Q: What does ωB97X-D3(BJ) give for the gas-phase reaction SiCl(CH3)3 + CH3OH → Si(CH3)3(OCH3) + HCl?
A: The entropy change from separated reactants to the transition state on the singlet potential energy surface at 298 K and 1 bar is -165.6 J/(mol K) and the ΔZPE‡ (singlet, relative to separated reactants) is 8.0 kJ mol⁻¹.

Q: What does DD-PBE0 on HSE06 geometries give for Al on Ga's site next to a vacancy of Ga in InGaZnO4 (P2/m) (Ga and Zn ordered in rows, charge -2, spin 1/2, about Cs symmetry, nucleus: O with 1 Al at 1.83 Å and 2 Zn at 2.08 Å, with the most spin)?
A: The isotropic part of the ¹⁷O hyperfine tensor is -57.3 MHz, the anisotropic ¹⁷O hyperfine coupling constant b (A∥ = a + 2b) is -120 MHz, the CQ(¹⁷O) is -11.8 MHz and the spin density integrated over the atom's Voronoi cell is 0.786 electrons.

Task: estimate the DFT-LDA result for sphalerite-type GaN with Mg and Ta occupying 33.3% and 16.7% of the cation sublattice, respectively (no applied stress, one SQS realization with cell contents Ga24Mg16Ta8N48) (remark: not checked against measurements).
Answer: a-axis lattice parameter 4.583 Å

Task: estimate the LAK on r²SCAN geometries result for InAs (F-43m) with S replacing 3.12% of the As atoms (5.6×10²⁰ cm⁻³) (periodically arranged neutral impurities, cell dimensions from r2SCAN+rVV10 for the undoped crystal, no spin-orbit interaction) (remark: not checked against measurements).
Answer: no. of mobile electrons per dopant atom 1

Q: What does transition-state theory on r²SCAN+rVV10 give for the reaction SiH2I2 → SiH2I* + I* on bare TiN(100) (1.16 nm² cell, gas at 10 Pa) (remark: this method missed its lab check on sticking probabilities; no saddle was found; the product can fall back, so it assumes a further step that takes 1 s)?
A: The log10 of the net turnover frequency in s⁻¹ at 150 °C, neglecting competing reactions is -1.5, the log10 of the net turnover frequency in s⁻¹ at 250 °C, neglecting competing reactions is -1.3, the log10 of the net turnover frequency in s⁻¹ at 350 °C, neglecting competing reactions is -1.2 and the log10 of the net turnover frequency in s⁻¹ at 450 °C, neglecting competing reactions is -1.1.

Q: What does GGA-PBEsol give for a single Sb atom adsorbed on clean AlN(10-10) (non-reacted adsorption configuration) (remark: the same calculation in r2SCAN+rVV10 missed its lab check)?
A: The −E_ads, relative to the free atom (positive for stable adsorption) is 2.43 eV.

Task: estimate the TASK result for a silicon monovacancy near the interface of Si3N4 with the (001) face of silicon (Si side of interface 1, d = 3.8 Å) (remark: one site in one model; a metastable level in HSE06; the defect moves or rebonds away from this site; includes a wider rearrangement of the stack; the same calculation in HSE06 missed its lab check).
Answer: (+1/0) charge transition level above the Si VBM 0.02 eV

Task: estimate the DD-PBE0 on HSE06 geometries result for a vacancy of O next to a vacancy of O in hexagonal La2O3 (P-3m1) (charge -3, spin 3/2, on the O site with 4 La at a mean 2.39 Å and the O site with 4 La at a mean 2.39 Å, about C2h symmetry, nucleus: O with 4 La at 2.31 to 2.42 Å, 2.4 Å from the atom with the most spin, mean of 4 alike) (remark: the ground state is unsure).
Answer: isotropic part of the ¹⁷O hyperfine tensor -1.18 MHz, anisotropic ¹⁷O hyperfine coupling constant b (A∥ = a + 2b) 1.07 MHz, CQ(¹⁷O) 1.16 MHz and spin density integrated over the atom's Voronoi cell 0.136 electrons

Task: estimate the HSE06 on r²SCAN+rVV10 geometries result for a 3-layer stack of GaS in AbbA BaaB AbbA stacking (sites lettered from the bottom, anions in capitals) (remark: not checked against measurements).
Answer: computed electronic band gap 2.64 eV

Task: estimate the GGA-PBEsol result for the band of the Ge-Cl stretch of Cl bonded to Ge (one mode per cell) at the reacting site after the step SiH2Cl2(g) → SiH2Cl* + Cl* (at neighbouring atoms of two dimers in one row (bare Ge and bare Ge)) on otherwise H-terminated Si(001)-2×1 (supercell cross-section 2.4 nm²) (remark: not checked against measurements; the product may have lower forms).
Answer: IR intensity per cell with the field normal to the surface 11 km/mol

Q: What does r²SCAN with HSE06 band edges + a hydrogenic model with r²SCAN's band mass give for an interstitial Ru atom in hexagonal MoSi2 (dopant-favourable growth limit, μ_Ru − μ_Ru(elemental) = -0.83 eV) (remark: an unsure finite-size correction; a lower state may be missing; not checked against measurements)?
A: The formation energy (charge 0, Fermi level at VBM) is 6.03 eV and the formation energy (charge -1, Fermi level at VBM) is 6.03 eV.

Q: What does DD-RSH-CAM give for H on N's site in Si2CN4 (Aea2) (on the 8b site with 1 C neighbours at a mean 1.21 Å)?
A: The transition level (+2/0) above Ev is 2.06 eV and the transition level (+2/0) below Ec is 5.41 eV.